DFT results

At the DD-PBE0 on HSE06 geometries level, the (Y_Hf + Y_Zr) complex in ordered Hf₀.₅Zr₀.₅O₂ (space group No. 7) (polar o-phase, (001) planes stacked Hf/Zr/Hf/Zr, q = -1, spin state S = 1/2, local symmetry ~C1) (remark: this charge is never the stable one) shows a total net spin on hafnium atoms of -0.03 electrons, a total net spin on oxygen atoms of 1.04 electrons, a total net spin on yttrium atoms of 0.00 electrons and a total net spin on zirconium atoms of -0.01 electrons.